formula & system & functional & remark & In 1s binding energy shift without final-state effects, relative to the In average in the defect-free film [eV] & In 1s binding energy shift without final-state effects, relative to the same atom in the absence of the defect [eV] \\
\hline
amorphous InGaZnO$_4$ & In atom (bonded to 5 O; 3.21 Å from the defect) at interstitial H (charge -1; as a hydroxyl; nearest metals Ga at 2.5 Å, Ga at 2.7 Å, In at 2.7 Å, Zn at 2.7 Å and Ga at 2.8 Å) & DFT (r2SCAN) & not checked against measurements; a learned potential made the glass; it may ionize in a larger cell; metals trap two of the electrons, and in HSE06 such forms are almost never as stable as charge +1; includes a lasting rearrangement of the glass; without the cell's charged background, about 0.2 eV higher per unit of positive charge; with the core hole its sign may differ & 0.08 & -0.18 \\